Calculated properties

We ran r2SCAN on EuB3O6 (C2/c, No. 15) (remark: elastically unstable) and found that its mass per unit volume is 4.64 g/cm3.
When MgIr (C2/m, No. 12) is calculated with r2SCAN, the interband part of Im ε(ω) at a photon energy of 0.5 eV is 17, the interband part of Im ε(ω) at a photon energy of 0.75 eV is 19, the interband part of Im ε(ω) at a photon energy of 1 eV is 16, the interband part of Im ε(ω) at a photon energy of 1.25 eV is 15, the interband part of Im ε(ω) at a photon energy of 1.5 eV is 16 and the interband part of Im ε(ω) at a photon energy of 2 eV is 25.
We ran r2SCAN on RuNb3(PO4)6 (R3) and found that its cell volume per atom is 14.0 Å³ per atom.
We ran r2SCAN on ZrRhPt6 (P4/mmm) and found that its Pt–Pt nearest-neighbor distance is 2.77 Å, its NN Rh–Pt separation is 2.80 Å and its NN Zr–Pt separation is 2.80 Å.
When Ti5O8 (P1, No. 1) is calculated with r²SCAN+U, the average Bader volume per Ti atom is 8.0 Å³ and the average Bader volume per O atom is 12.8 Å³.
When FeRh4Zn2Ga (P4/mmm) is calculated with r2SCAN, the relative change in magnetic moment per unit volumetric strain, (dM/M)/(dV/V) is 0.54 and the modulus of hydrostatic compression is 208 GPa.
When YAgSn2S4 (P2/m, No. 10) is calculated with r2SCAN, the bulk modulus is 66 GPa.
When In2Ga (I4/mcm, No. 140) is calculated with r2SCAN, the Ga–Ga nearest-neighbor distance is 2.81 Å and the NN In–Ga separation is 3.04 Å.